Calculated properties

Crystal  Space group  Functional  Directional harmonic mean hole mass ⟨1/mh*⟩⁻¹ [m_e]  Voigt–Reuss–Hill shear modulus [GPa]  Polycrystalline Young's modulus (Hill) [GPa]  Frequency of the highest optical mode at Γ in the computed cell [cm⁻¹]  Voigt-Reuss-Hill Poisson ratio ν_VRH  Polycrystalline longitudinal sound velocity [km s⁻¹]
SnHfO3  R3m  DFT-PBEsol  0.907  54.10  142.4  792.0  0.316  4.990